We ran r2SCAN on Sc$_{3}$CoAl$_{3}$Ge$_{2}$ (P-62m) and found that its abs(C$_{Q}$) for Co is 20.8 MHz, its max. NQR freq. (Co) is 4.45 MHz, its V$_{zz}$ at the Al nucleus is -2.39 ×10²¹ V/m², its η of the EFG at Al is 0.30, its abs(C$_{Q}$) for Al is 8.47 MHz and its max. NQR freq. (Al) is 2.50 MHz.
We ran r2SCAN+U on SrCrF$_{6}$ (R-3) and found that its abs(C$_{Q}$) for Cr is 38.9 MHz, its max. NQR freq. (Cr) is 19.4 MHz, its V$_{zz}$ at the F nucleus is 9.74 ×10²¹ V/m² and its η of the EFG at F is 0.27.
We ran r2SCAN on MgNbPd$_{4}$ (C2/m) and found that its abs(C$_{Q}$) for Nb is 12.9 MHz and its max. NQR freq. (Nb) is 1.99 MHz.
We ran r2SCAN on KCaBeF$_{5}$ (C2/c) and found that its abs(C$_{Q}$) for Ca is 5.17 MHz, its max. NQR freq. (Ca) is 1.07 MHz, its V$_{zz}$ at the Be nucleus is 0.033 ×10²¹ V/m², its η of the EFG at Be is 0.59, its abs(C$_{Q}$) for Be is 0.043 MHz and its max. NQR freq. (Be) is 0.023 MHz.
We ran r2SCAN on MgRuSb (Pnma) and found that its abs(C$_{Q}$) for Ru is 33.5 MHz, its max. NQR freq. (Ru) is 9.38 MHz, its V$_{zz}$ at the Sb nucleus is 16.0 ×10²¹ V/m², its η of the EFG at Sb is 0.40, its abs(C$_{Q}$) for Sb is 211 MHz and its max. NQR freq. (Sb) is 61.4 MHz.
We ran r2SCAN on Y$_{8}$C$_{3}$Se$_{3}$S (R-3m) and found that its abs(C$_{Q}$) for S is 0.217 MHz and its max. NQR freq. (S) is 0.108 MHz.
When Zr4GaN2 (Cmcm) is calculated with r2SCAN, the abs(C$_{Q}$) for N is 0.530 MHz and the max. NQR freq. (N) is 0.503 MHz.
We ran r2SCAN on La$_{2}$PdAuGe$_{2}$ (P-6m2) and found that its abs(C$_{Q}$) for Pd is 196 MHz and its max. NQR freq. (Pd) is 58.7 MHz.
We ran r2SCAN+rVV10 on KLiIn$_{2}$Br$_{8}$ (I-4m2) and found that its abs(C$_{Q}$) for Li is 0.027 MHz and its max. NQR freq. (Li) is 0.014 MHz.
We ran r2SCAN on NaBiW2O8 (I-4) and found that its abs(C$_{Q}$) for Bi is 20.4 MHz and its max. NQR freq. (Bi) is 3.40 MHz.
We ran r2SCAN on Cu2ZnSiSeS3 (Cm) and found that its abs(C$_{Q}$) for Zn is 9.18 MHz, its max. NQR freq. (Zn) is 2.75 MHz, its V$_{zz}$ at the Si nucleus is 0.177 ×10²¹ V/m², its η of the EFG at Si is 0.42, its V$_{zz}$ at the Se nucleus is 23.8 ×10²¹ V/m² and its η of the EFG at Se is 0.52.
We ran r2SCAN on Zr$_{5}$ZnSb$_{3}$ (P6$_{3}$/mcm) and found that its abs(C$_{Q}$) for Sb is 74.6 MHz and its max. NQR freq. (Sb) is 20.4 MHz.
We ran r2SCAN on HfZr$_{4}$TiSi$_{4}$ (P4/m) and found that its abs(C$_{Q}$) for Zr is 6.87 MHz, its max. NQR freq. (Zr) is 2.05 MHz, its V$_{zz}$ at the Ti nucleus is 0.10 ×10²¹ V/m², its η of the EFG at Ti is 0.00, its abs(C$_{Q}$) for Ti is 0.584 MHz and its max. NQR freq. (Ti) is 0.125 MHz.
When La2TiPd3As4 (P-4m2) is calculated with r2SCAN, the abs(C$_{Q}$) for Ti is 9.12 MHz and the max. NQR freq. (Ti) is 1.95 MHz.
When MnCoAl$_{12}$ (Amm2) is calculated with r2SCAN, the abs(C$_{Q}$) for Co is 15.6 MHz and the max. NQR freq. (Co) is 3.04 MHz.
We ran r2SCAN on HfCuZn$_{2}$ (Cmcm) and found that its abs(C$_{Q}$) for Cu is 18.1 MHz and its max. NQR freq. (Cu) is 9.30 MHz.